Calculated properties

pyrite PtN2, -1.5% axial strain in the [001] direction
functional: DFT (PBEsol)
lowest optical phonon at the zone centre (negative if imaginary): 181.6 cm⁻¹
mean electronic relative permittivity: 17.77
long-wavelength refractive index (mean over directions): 4.215

WO3 (space group Pbcn, no. 60), at p = 6 GPa
functional: DFT (r2SCAN)
lowest optical phonon at the zone centre (negative if imaginary): -83.40 cm⁻¹

La3FeBi (space group R3m, no. 160)
functional: hybrid DFT (HSE06)
lowest optical phonon at the zone centre (negative if imaginary): -73.84 cm⁻¹

TiVSi (space group P4/nmm, no. 129)
functional: DFT-LDA
lowest optical phonon at the zone centre (negative if imaginary): 165.6 cm⁻¹

Mg7HgO8 (space group Pmmm)
functional: DFT (r2SCAN)
lowest optical phonon at the zone centre (negative if imaginary): 81.61 cm⁻¹
mean lattice thermal conductivity at 300 K: 5.454 W/(m K)
mean lattice thermal conductivity at 300 K with a single isotope of each element: 5.560 W/(m K)

Ca2IrPt3 (space group R-3m, no. 166)
functional: DFT (PBEsol)
lowest optical phonon at the zone centre (negative if imaginary): 76.09 cm⁻¹

rhombohedral beta-CuCNS
functional: DFT (PBEsol)
lowest optical phonon at the zone centre (negative if imaginary): 128.9 cm⁻¹
mean electronic relative permittivity: 5.052
long-wavelength refractive index (mean over directions): 2.248
birefringence (extraordinary less ordinary index): 0.579

CaSnSe2 (space group R-3m)
functional: PET-OMAD-S (machine-learned potential)
lowest optical phonon at the zone centre (negative if imaginary): 66.90 cm⁻¹